DFT results

Co₆PtGe₄ (space group #156) by DFT-r2SCAN (remark: doubtful) -> cell volume per atom 13.2 Å³/atom